Simulation summary

Compound & System & Method & Remark & Quadrupole coupling C_Q of ⁶⁷Zn [MHz] & Field-gradient asymmetry η \\
\hline
amorphous InGaZnO$_{4}$ with a low mass density of 5.24 g cm⁻³ & Zn atom (bonded to 4 O; 3.33 Å from the defect) at interstitial H (charge -1; as H on metal; nearest metals In at 1.8 Å, In at 2.9 Å, Zn at 3.3 Å, In at 3.4 Å and Zn at 3.5 Å) & r2SCAN meta-GGA & such values missed their lab check; a learned potential made the glass; usually not the lowest form at this charge & 20.1 & 0.83 \\